DFT results

* Y3Pd2Ag3 [Cmcm]: r2SCAN+rVV10 D_calc 7.82 g/cm^3, energy above the lowest-energy combination of other phases 37 meV atom⁻¹, atomization energy per atom 4.47 eV per atom, density of states at the Fermi energy 0.52 per eV per atom
* Li3NbS4 [P-43m]: r2SCAN meta-GGA D_calc 1.79 g/cm^3, energy above the lowest-energy combination of other phases 53 meV atom⁻¹, atomization energy per atom 4.16 eV per atom; vs experiment: Li3NbS4 (rock salt): density = 2.92 g/cm³ (powder, mechanochemically prepared, may contain amorphous phase, gas pycnometry)
* LaGaSe2 [Pm]: r2SCAN+rVV10 D_calc 6.19 g/cm^3, energy above the lowest-energy combination of other phases 28 meV atom⁻¹, atomization energy per atom 4.78 eV per atom
* Hf2SiAs3 [P-4m2]: r2SCAN+rVV10 D_calc 9.41 g/cm^3, energy above the lowest-energy combination of other phases -2 meV atom⁻¹, atomization energy per atom 5.39 eV per atom, density of states at the Fermi energy 0.26 per eV per atom